Calculated properties

formula; space group; case; theory; result
HfTaSe4; C2/m, monoclinic; freestanding sheet, 2L; PBE+D3(BJ); "average nearest-neighbor distance 2.614 Å; thickness t measured between outermost atomic centres 9.392 Å; mean layer spacing 6.108 Å"
wurtzite AlP; -; (11-20) face, 3.9 Å thick layer; DFT-PBEsol; "average nearest-neighbor distance 2.297 Å; extent of the slab's atomic coordinates along the surface normal 2.281 Å; shortest interatomic contact 2.297 Å"
B2PSb; P3m1; (11-20) surface, 3.5 Å film; DFT-PBE; "average nearest-neighbor distance 1.937 Å; extent of the slab's atomic coordinates along the surface normal 2.369 Å; shortest interatomic contact 1.848 Å"
wurtzite ZnTe; -; (10-10) face, 11.1 Å thick layer; DFT-PBEsol; "average nearest-neighbor distance 2.584 Å; extent of the slab's atomic coordinates along the surface normal 9.146 Å; shortest interatomic contact 2.521 Å"